First-principles data

Formula & Space group & System & Theory & Remark & Result \\
\hline
Al on the Hf sublattice paired with a missing O atom at the 180° ferroelectric domain wall on (010) in polar orthorhombic (Pca2₁) Hf$_{0.5}$Zr$_{0.5}$O$_2$ & - & X$_2$^- mode changes sign across the DW, polar layers unshifted (locally Pbca), [001] layered cation ordering, q = +1, pair at (0, 0, 0) and (-0.25, -0.25, 0.25) in the nonpolar reference cell, O_3c site, 1 pair/53 Å² of DW, DW motion by O shifts across the cation plane & r2SCAN on r2SCAN+rVV10 geometries & not checked against measurements & DW migration barrier, defect-free, same wall area 0.774 eV \\
gas-phase reaction TiPh(OMe)3 → Ti(OMe)3 + Ph & - & - & a collision-limit estimate on CCSD(T)//PBE0-D3(BJ) & not checked against measurements & log10 of an upper bound on the high-pressure rate constant in s⁻¹ at 200 °C -11.5; log10 of an upper bound on the high-pressure rate constant in s⁻¹ at 300 °C -5.9; log10 of an upper bound on the high-pressure rate constant in s⁻¹ at 400 °C -2.0 \\
beta-Ga2O3 & C2/m & N on O's site next to a vacancy of Ga, charge +3, spin 1/2, on the Ga site with 4 O at a mean 1.84 Å and the O site with 3 Ga at a mean 1.91 Å, about Cs symmetry, nucleus: Ga with 5 O at 1.89 to 2.05 Å, 3.52 Å from the atom with the most spin, mean of 2 alike & HSE06 & - & ⁶⁹Ga quadrupolar coupling constant C$_Q$ 29.9 MHz; electric field gradient asymmetry parameter 0.46; ∫(ρ↑ − ρ↓) dV over the atom's Voronoi cell 0.004 electrons; l = 1 component of the spin population in the atom's PAW sphere 0.001 electrons; atomic d spin population ρ$_d$ (PAW sphere) 0.001 electrons \\
BH$_3$(ads) → BH$_2$(ads) + H(ads) on the Ni(111) surface & - & - & r2SCAN+rVV10//rev-vdW-DF2 & not checked against measurements & reaction energy at infinite separation of the adsorbed species 0.09 eV \\
an isolated pair of neutral Ag and Lu atoms & - & lowest electronic state found, spin-unrestricted & scalar-relativistic LDA & unlike r2SCAN's & net unpaired electron count at an internuclear distance of 1.6 Å 0.00 \\
cleavage of the Ge-N bond by aqueous F⁻ in the Ge(OH)$_3$-NH$_2$ cluster model of an oxidized Ge nitride surface & - & with 3 extra explicit water molecules and 1 M etchant, via an associative route & ωB97M-V/C-PCM//B3LYP-D4 & this method missed its lab check & Int3 adduct free energy vs. free reactants (25 °C) 22.2 kJ mol⁻¹; Gibbs free energy change at 25 °C on going from the separated reactants to transition state 4 (breaking of the Ge-N bond) 31.3 kJ mol⁻¹; Gibbs free energy of the product complex relative to the separated reactants at 25 °C -21.8 kJ mol⁻¹ \\
amorphous In-Zn oxide (In:Zn = 5:1) & - & O atom (bonded to 2 In and 2 Zn at 1.98 to 2.18 Å), defect-free, quenched sample 1 & HSE06 on r2SCAN geometries & such values missed their lab check; a learned potential made the glass; the sign means little, as η is near 1 & electric quadrupole coupling constant C_Q of the O-17 nucleus -2.23 MHz \\
bare (0001) face of ruthenium & - & reaction Hf(NEtMe)4 → C12H31HfN4* + H* (by C-H scission; Hf(NEtMe)4 = tetrakis(ethylmethylamido)hafnium) at a full inhibitor layer of (dimethylamino)trimethylsilane (bound by SiMe3(NMe2) → SiC5H14N* + ½ H2; 1.9 per nm²), 1.57 nm² periodic slab, gas held at 10 Pa & transition-state theory on r2SCAN+rVV10 & not checked against measurements; an unconfirmed saddle; assumes that the H is carried off; the inhibitors move aside, over an unknown barrier; with estimated vibrations & log10 of the net rate per site in s⁻¹ at 150 °C, ignoring competing reactions -5.0; log10 of the net rate per site in s⁻¹ at 250 °C, ignoring competing reactions -5.4; log10 of the net rate per site in s⁻¹ at 350 °C, ignoring competing reactions -5.6 \\
low-density amorphous InGaZnO$_4$ (5.24 g/cm³) & - & Ga atom (neighbours O at 1.82, 1.88 and 1.89 Å; H at 1.63 Å; nearest metal Zn at 3.16 Å; 1.63 Å from the defect) at an O vacancy holding one H (charge +1; as H on metal; the missing O was bonded to 2 Ga and 1 Zn; nearest metals Ga at 1.7 Å, Zn at 1.8 Å, Ga at 2.8 Å, Zn at 3.4 Å and Ga at 3.7 Å) & HSE06 ΔSCF on r2SCAN geometries & not checked against measurements; a learned potential made the glass; the structure isn't a minimum in HSE06; includes a lasting rearrangement of the glass; without the cell's charged background, about 0.2 eV higher per unit of positive charge & ΔE$_B$(Ga 2p) with respect to the pristine-film Ga average 0.20 eV \\
hydrolytic cleavage of the zirconium–oxygen bond of the ZrO$_2$ model compound Zr(OH)$_3$-OZr(OH)$_3$ facilitated by aqueous NH$_3$ & - & hydrolytic pathway, 1 M etchant, 3 added explicit waters & PBE0-D3(BJ)/SMD//B3LYP-D4 & this method missed its lab check; includes the metal's uptake of water; the metal may hold too few waters; forms with a further bridge, which can be much lower, were left out & G(reactant complex) − G(separated reactants) at 25 °C -43.6 kJ mol⁻¹; Gibbs free energy of the product complex relative to the separated reactants at 25 °C -8.6 kJ mol⁻¹ \\
dissociative (e,2e) reaction of gas-phase WHCl$_3$ leading to neutral WHCl$_2$ and the Cl⁺ ion & - & - & CCSD(T)//ωB97X-D3(BJ) & not checked against measurements & E$_{th}$ (thermochemical, 0 K) 17.13 eV \\
RhNiP & P$\bar{6}$2m, hexagonal & at the r2SCAN equilibrium geometry & HSE06 & - & product of bulk resistivity and electron mean free path for current along a, with constant mean free path 21.0 ×10⁻¹⁶ Ω m²; resistivity–mean free path product for transport along c, constant-λ approximation 19.0 ×10⁻¹⁶ Ω m²; ρ·λ (constant-MFP model, with ρ taken as 3/Tr σ) 20.3 ×10⁻¹⁶ Ω m² \\